[r²SCAN+rVV10] amorphous HfO2 with 6.7 OH/nm², reaction Hf(NMe2)4 → HfC8H24N4(H)* (in which the surface's O-H bond parts, with what it took from the surface in brackets; Hf(NMe2)4 = tetrakis(dimethylamido)hafnium) at a full inhibitor layer of butyl(dimethylamino)dimethylsilane (bound by SiMe2(nBu)(NMe2) + H* → SiC6H15* + C2H7N; 2.5 per nm²), 1.19 nm² cell (remark: not checked against measurements; a product has no bond to the surface, and might desorb; one patch of a glass that a learned potential made): ΔE_r for forming the adsorbed products from the non-interacting reactants = -0.07 eV
[rev-vdW-DF2//r²SCAN+rVV10] clean TiN(100) surface, reaction [C4H10Si]H* + MoO2Cl2 → [C4H10Si]MoO2Cl* + HCl at a full inhibitor layer of butylsilane (bound by SiH3(nBu) → SiC4H11* + ½ H2; 5.6 per nm²), 1.78 nm² cell (remark: not checked against measurements; the reference layer relaxed to a lower form; the top may be a constrained point on the way into the layer): transition-state energy relative to the separated reactants = 2.95 eV